rhombohedral Er2Re4Mn3B6 (R-3m) was studied in r2SCAN, where its ρ_calc equals 11.77 g cm⁻³, its energy above the convex hull of competing phases equals 31 meV/atom and its density of states at the Fermi energy equals 0.43 per eV per atom.